Compound; Space group; Case; Theory; Remark; E_vac − EF [eV]
BaMg (101) surface; P4/mmm, No. 123; 12.1 Å thick; r²SCAN; -; 2.46
MgSc2B6; -; (10-10)-oriented slab, approximately 14 Å in thickness, {11-20}-oriented with respect to the parent hexagonal axes; LDA; -; 4.00
Mg2IrZn2 (001) surface; C2/c, No. 15; 6.6 Å thick; r²SCAN; -; 3.58
Ni3AgAl4; R3m; (11-20) surface, 4.1 Å film; GGA-PBEsol; doubtful: the cells may differ in a second way, such as a distortion that only some of them made, so their differences needn't come from the stated change; 4.31
AgCu4 (110) surface; I4/mmm, No. 139; 5.6 Å thick; GGA-PBEsol; -; 4.68
Bi2Sb2S3Se3; -; Si substituting for Sb (6-fold site) in a sheet, 1 in 12; LDA; doubtful; 4.55
Sc3Ru2Al (110) surface; P4/mmm, No. 123; 9.1 Å thick; r2SCAN+SOC; -; 4.00
PdAg4Sn; -; (100) film, about 9 Å thick (on the ordered crystal's own axes); TM; doubtful; 4.27
Ti5Mo; P-1; (110) surface, 5.3 Å film; HSEsol; -; 3.88
IrNiO4 (110) surface; I41md, No. 109; 8.8 Å thick; GGA-PBEsol; -; 6.52
ZrSnSSe3; Pmn21, No. 31; 2D form, 1-layer slab; LDA; doubtful; 6.23
Ta2MoPd (110) surface; P4/mmm, No. 123; 6.9 Å thick; HSEsol; -; 4.74
Nb2Mo2CN3 (110) surface; P2/m, No. 10; 10.2 Å thick; r²SCAN; -; 3.76
OsGa2; Fddd; (001) surface, 4.3 Å film; LAK; doubtful; 4.53
TaWMoSe6; Cm; sheet, 1 layer; optB88-vdW; -; 5.66
NiCu8Ga6 (0001) surface; R-3, No. 148; 9.9 Å thick; HSE; -; 4.20